Q: What does r²SCAN+rVV10 give for the reaction Si-O + HF → Si-F + H-O of one molecule with one Si-O bond in amorphous Na2Si2O5 network (in the product state after cleavage of one typical Si–O bond (length 1.61 Å, Si–O–Si angle 162°, Si center bound to 4 O, departing O to 2 Si)) (remark: a learned potential made the glass; other bonds change too)?
A: The distance of the departing oxygen atom from the attacked silicon atom is 3.72 angstrom, the Si···F separation of the attacked centre and the guest molecule's F is 1.62 angstrom, the r(F_mol···H_transferred) is 1.80 angstrom and the interatomic distance between the departing O and the migrating H is 0.97 angstrom.

Q: What does r²SCAN+rVV10 give for the reaction Si-O + CH3OH → Si-OCH3 + H-O of one molecule with one Si-O bond in hydrogen-free a-SiOC containing 9 at.% carbon (Si42C10O64 cell) (initial state with the molecule next to one 1.67 Å bond chosen for a low-lying TS, where the attacked Si has 4 O neighbors and the leaving O has 2 Si, at 133° to that bond) (remark: the glass is a bond-switching model; other bonds change too)?
A: The distance of the departing oxygen atom from the attacked silicon atom is 1.67 angstrom, the Si···O separation of the attacked centre and the guest molecule's O is 5.41 angstrom, the r(O_mol···H_transferred) is 0.97 angstrom and the interatomic distance between the departing O and the migrating H is 4.77 angstrom.

Q: What does r²SCAN+rVV10 give for the reaction Si-O + HCl → Si-Cl + H-O of one molecule with one Si-O bond in glassy SiO_x at x = 1.75 (Si40O70 structural model) (in the product state after cleavage of one typical Si–O bond (length 1.63 Å, Si–O–Si angle 137°, Si center bound to 4 O, departing O to 2 Si)) (remark: the glass is a bond-switching model)?
A: The distance of the departing oxygen atom from the attacked silicon atom is 3.24 angstrom, the Si···Cl separation of the attacked centre and the guest molecule's Cl is 2.07 angstrom, the r(Cl_mol···H_transferred) is 2.29 angstrom and the interatomic distance between the departing O and the migrating H is 0.97 angstrom.

Task: estimate the r²SCAN+rVV10 result for the reaction Si-O + HF → Si-F + H-O of one molecule with one Si-O bond in amorphous La2Si2O7 network (at one 1.61 Å bond picked as typical, with the attacked Si bonded to 4 O, and the leaving O to 1 Si and 3 La at angles of 94°, 96° and 145° to the bond, at the transition state) (remark: a learned potential made the glass; other bonds change too; the attacked bond doesn't fully break).
Answer: distance of the departing oxygen atom from the attacked silicon atom 1.66 angstrom, Si···F separation of the attacked centre and the guest molecule's F 2.59 angstrom, r(F_mol···H_transferred) 1.45 angstrom and interatomic distance between the departing O and the migrating H 1.06 angstrom